Calculated properties

HISS+SOC run on D022 TaAl3 [I4/mmm], -1% biaxial strain in the (001) plane finished: calculated band gap = 0.0 eV; vs experiment: unstrained TaAl3 (I4/mmm): band gap 0 eV (metallic, no gap)